(Al, Cl) co-doped rutile TiO2 with 1 Al replacing Ti and 1 Cl replacing O in 8 formula units, lowest in energy of the arrangements tried, relaxed to σ_ij = 0, Cm space group, indexed on the ideal rutile cell with a ≤ b by DFT-PBEsol (remark: not checked against measurements; the cell is polar, so this may be a frozen ferroelectric's response; undoped rutile TiO2 comes out much too soft; includes local shifts around the defects) → ionic polarization P_ion (nominal charges) 25.5 μC cm⁻²
rutile cell of 8 TiO2 formula units with 2 Ti replaced with Al and 1 O atom removed, lowest-energy configuration found, (101) film coherently strained to MoO2, space group P1, ideal rutile axes by r2SCAN+rVV10 (remark: not checked against measurements; the cell is polar, so this may be a frozen ferroelectric's response; undoped rutile TiO2 comes out much too soft; includes local shifts around the defects) → ionic polarization P_ion (nominal charges) 20.8 μC cm⁻²
Ruddlesden-Popper Sr2TiO4 with 2 K for Sr and 2 Ta for Ti in 4 formula units, lowest arrangement found, stress-free, space group P4mm, the ideal Ruddlesden-Popper cell's axes a ≤ b by r2SCAN+rVV10 (remark: not checked against measurements; functionals disagree on whether it's polar; the cell is polar, so this may be a frozen ferroelectric's response; includes local shifts around the defects) → ionic polarization P_ion (nominal charges) 3.0 μC cm⁻²
rutile TiO2 with 6 Ti replaced by Hf in a supercell of 8 formula units, one special quasirandom structure, stress-free, monoclinic Cm, axes of the ideal rutile cell ordered a ≤ b by DFT-PBEsol (remark: not checked against measurements; the cell is polar, so this may be a frozen ferroelectric's response; undoped rutile TiO2 comes out much too soft; includes local shifts around the defects) → ionic polarization P_ion (nominal charges) 7.7 μC cm⁻²
perovskite-phase SrTiO3 with 2 yttrium substituted for titanium and 1 oxygen vacancy for every 8 formula units, lowest-energy configuration found, zero stress, space group P1, pseudocubic axes with a ≤ b ≤ c by DFT (LDA) (remark: not checked against measurements; the cell is polar, so this may be a frozen ferroelectric's response; omits the quantum motion that keeps real SrTiO3 non-polar; includes local shifts around the defects) → ionic polarization P_ion (nominal charges) 13.7 μC cm⁻²
perovskite SrTiO3 with 2 Y substituting for Sr and 1 Sr vacancy per 4 formula units, cell relaxed to zero stress, most favorable configuration found, in space group Pm, pseudocubic coordinate system with a ≤ b ≤ c by DFT-PBEsol (remark: not checked against measurements; the cell is polar, so this may be a frozen ferroelectric's response; omits the quantum motion that keeps real SrTiO3 non-polar; includes local shifts around the defects) → ionic polarization P_ion (nominal charges) 32.1 μC cm⁻²
rutile cell of 8 TiO2 formula units with 1 Ti replaced with Mg and 1 O atom removed, lowest-energy configuration found, (001) film under +2% biaxial strain, space group Cm, ideal rutile axes with a ≤ b by r2SCAN+rVV10 (remark: not checked against measurements; functionals disagree on whether it's polar; the cell is polar, so this may be a frozen ferroelectric's response; undoped rutile TiO2 comes out much too soft; includes local shifts around the defects) → ionic polarization P_ion (nominal charges) 13.0 μC cm⁻²
rutile cell of 8 TiO2 formula units with 2 Ti replaced with Al and 1 O atom removed, epitaxial (101) film at 50% of the coherent strain on SnO2, lowest in energy of the configurations tested, P1, referred to ideal rutile axes by r2SCAN+rVV10 (remark: not checked against measurements; the cell is polar, so this may be a frozen ferroelectric's response; undoped rutile TiO2 comes out much too soft; includes local shifts around the defects) → ionic polarization P_ion (nominal charges) 16.3 μC cm⁻²
rutile cell of 16 TiO2 formula units with 2 Ti replaced with Al and 1 O atom removed, most stable of the arrangements considered, (110) epilayer, 50% of the pseudomorphic strain on RuO2, symmetry Cm, ideal rutile lattice directions, a no longer than b by r2SCAN+rVV10 (remark: not checked against measurements; the rutile cell can't hold a distortion that may lower it; for one orientation of the dopants; the cell is polar, so this may be a frozen ferroelectric's response; undoped rutile TiO2 comes out much too soft; includes local shifts around the defects) → ionic polarization P_ion (nominal charges) 13.8 μC cm⁻²
rutile TiO2/HfO2 (100) superlattice, repeated bilayer of 2 and 2 cation planes, free of stress, Pc, expressed in the ideal rutile basis by DFT-PBEsol (remark: not checked against measurements; the cell is polar, so this may be a frozen ferroelectric's response; undoped rutile TiO2 comes out much too soft) → ionic polarization P_ion (nominal charges) 21.8 μC cm⁻²
RP-structured Sr3Ti2O7, (001) film, +1% epitaxial strain, I4/mmm phase, ideal RP cell axes, a ≤ b by DFT (LDA) (remark: not checked against measurements; functionals disagree on whether it's polar; its symmetry isn't settled) → ionic polarization P_ion (nominal charges) 0.0 μC cm⁻²
rutile cell of 8 TiO2 formula units with 2 Ti replaced with Al and 1 O atom removed, film orientation: (101), biaxial strain: +2%, space group: P1, configuration: lowest in energy found, axes: ideal rutile cell by r2SCAN+rVV10 (remark: not checked against measurements; the cell is polar, so this may be a frozen ferroelectric's response; undoped rutile TiO2 comes out much too soft; includes local shifts around the defects) → ionic polarization P_ion (nominal charges) 15.3 μC cm⁻²
(Al, Ta) co-doped rutile TiO2 with 1 Al and 1 Ta on Ti sites in 8 formula units, lowest-energy config. found, (110) film strained to match RuO2, s.g. Cm, ideal rutile axes a ≤ b by r2SCAN+rVV10 (remark: not checked against measurements; for one orientation of the dopants; the cell is polar, so this may be a frozen ferroelectric's response; undoped rutile TiO2 comes out much too soft; includes local shifts around the defects) → ionic polarization P_ion (nominal charges) 14.3 μC cm⁻²
rutile TiO2 with 4 Ge for Ti in 8 formula units, one quasi-random cell, stress-free, space group Cm, the ideal rutile cell's axes a ≤ b by DFT (LDA) (remark: not checked against measurements; the cell is polar, so this may be a frozen ferroelectric's response; undoped rutile TiO2 comes out much too soft; includes local shifts around the defects) → ionic polarization P_ion (nominal charges) 4.6 μC cm⁻²
rutile cell of 8 TiO2 formula units with 2 Ti replaced with Al and 1 O atom removed, lowest arrangement found, (100) film clamped to the lattice of RuO2, space group Cm, the ideal rutile cell's axes by DFT (LDA) (remark: not checked against measurements; functionals give different space groups; the cell is polar, so this may be a frozen ferroelectric's response; undoped rutile TiO2 comes out much too soft; includes local shifts around the defects) → ionic polarization P_ion (nominal charges) 16.9 μC cm⁻²
RP-structured Sr5Ti4O13, (001) film at +1% biaxial strain, space group Cmc21, the ideal Ruddlesden-Popper cell's axes a ≤ b by r2SCAN+rVV10 (remark: not checked against measurements; functionals disagree on how polar it is; the cell is polar, so this may be a frozen ferroelectric's response; its symmetry isn't settled) → ionic polarization P_ion (nominal charges) 9.5 μC cm⁻²